At the hybrid DFT (HSE06) level, Mg2ZrPd [P4/mmm] (remark: doubtful) shows a ⟨v_F⟩ of 4.144 10⁵ m/s.

At the DFT (LDA) level, Se [C2/m] (at 4 GPa) (remark: doubtful) shows a DOS within ~0.2 eV of E_F of 0.326 states/eV per atom and a ⟨v_F⟩ of 6.755 10⁵ m/s.

According to hybrid DFT (HSE06), Cd2HgZn2S5 [R3m] has an average volume per atom of 23.3 Å3/atom.

At the DFT (r2SCAN) level, MnCoPtNi [Pmmm] (+1.5% biaxial strain in the (001) plane) shows an average volume per atom of 13.0 Å3/atom.

According to GFN1-xTB (tight binding), ordered Sn0.3Si0.7 [I-4m2] (at 1.5 GPa) (remark: without LO-TO splitting) has an ω_max(Γ) of 455 cm⁻¹.

At the SCAN+rVV10 level, AcHgO6I [P312] (+1.5% biaxial strain in the (0001) plane) shows a calculated electronic band gap of 1.75 eV.

According to r2SCAN+rVV10, Zr2SnS6 [C2/m] has an average volume per atom of 23.1 Å3/atom.

At the TASK level, CaAuO2 [C2/m] shows a conduction-band effective mass of 0.43 m0.